formula	space group	functional	remark	result
cubic CdHg₃Te₄	#215	the RPA on formation and cohesion (on r2SCAN's orbitals)	-	formation energy in the random phase approximation -0.25 eV atom⁻¹; atomisation energy per atom within the random phase approximation (RPA) 1.63 eV atom⁻¹
NTi₂Zn MAX phase	-	the RPA on formation and cohesion (on r2SCAN's orbitals)	from hcp Ti	formation energy in the random phase approximation -1.03 eV atom⁻¹
orthorhombic CaCuSr	#63	the RPA on formation and cohesion (on r2SCAN's orbitals)	-	formation energy in the random phase approximation -0.06 eV atom⁻¹; atomisation energy per atom within the random phase approximation (RPA) 2.17 eV atom⁻¹
L12 Co₃Ta	-	the RPA on formation and cohesion (on r2SCAN's orbitals)	from ferromagnetic hcp Co	formation energy in the random phase approximation -0.11 eV atom⁻¹